Calculated properties

TiNi4GeO8 (No. 216) by r2SCAN+U and HSE06 (remark: signs depend on the cell's orientation) → piezoelectric tensor component e14 0.02 C m⁻²
Ga2CuAsSe2 (No. 119), for T = 600 K by r2SCAN meta-GGA → cubic-to-harmonic force ratio in percent at classical thermal displacements 27, percentage contribution of four-phonon processes to the scattering of heat-carrying phonons 23, percentage contribution of tunneling to thermal conductivity 4
AuBaO2 (No. 12), for T = 300 K by r2SCAN meta-GGA → intragrain lattice thermal conductivity along a for a grain size of 100 nm 4.1 W/m·K, phonon thermal conductivity in the b direction inside one 100 nm grain 1.9 W/m·K, c-axis lattice thermal conductivity of a single 100 nm grain 2.0 W/m·K
Sr6N2Te3 (No. 139), for T = 600 K by r2SCAN+rVV10 → a-axis lattice thermal conductivity 1.3 W/m·K, lattice contribution to the b-axis thermal conductivity 1.3 W/m·K, lattice thermal conductivity κl in the c direction 0.72 W/m·K
cubic diamond (C), hole transport by HSE06 + spin-orbit coupling → (PF/τ)_max (300 K) 13 ×10¹⁰ W/(m K² s), (PF/τ)_max (600 K) 37 ×10¹⁰ W/(m K² s), (PF/τ)_max (900 K) 66 ×10¹⁰ W/(m K² s)
CsMgI3 (P63/mmc), electrons by HSE06 + spin-orbit coupling → Seebeck coefficient at 300 K and a carrier concentration of 1e+18 cm⁻³ -448 uV/K, Seebeck coefficient at 300 K and a carrier concentration of 1e+19 cm⁻³ -256 uV/K, Seebeck coefficient at 300 K and a carrier concentration of 1e+20 cm⁻³ -101 uV/K, Seebeck coefficient at 300 K and a carrier concentration of 1e+21 cm⁻³ -26 uV/K
Cs3Ba4(CO3)3F5 (P63mc) by r2SCAN meta-GGA (remark: has imaginary modes) → max. polar LO freq. 1471 1/cm
Sr2Sb2O7 weberite by r2SCAN meta-GGA → frequency ω of the strongest infrared-active mode 647 1/cm, integrated IR intensity (strongest peak) 1121 km/mol, total infrared absorption intensity 8013 km/mol, max. polar LO freq. 753 1/cm
hexagonal Mn3Ge (P63/mmc) by r2SCAN meta-GGA → average on-site harmonic force constant for manganese 111 N/m, average on-site harmonic force constant for germanium 125 N/m
PtScLiGe (No. 216) by r2SCAN meta-GGA → energy above the convex hull 0.0 meV/atom, cohesive energy per atom 4.75 eV atom⁻¹, crystallographic density Dx 8.67 g/cm³, SOC-corrected formation energy -0.950 eV atom⁻¹
Y2Se3 (C2/m), holes by r2SCAN + spin-orbit coupling → Seebeck coefficient at 300 K and a carrier concentration of 1e+18 cm⁻³ 464 uV/K, Seebeck coefficient at 300 K and a carrier concentration of 1e+19 cm⁻³ 274 uV/K, Seebeck coefficient at 300 K and a carrier concentration of 1e+20 cm⁻³ 121 uV/K, Seebeck coefficient at 300 K and a carrier concentration of 1e+21 cm⁻³ 35 uV/K
Ca2ScSbO6 (C2/m) by r2SCAN meta-GGA (remark: without LO-TO splitting) → highest optical phonon frequency at Γ 774 1/cm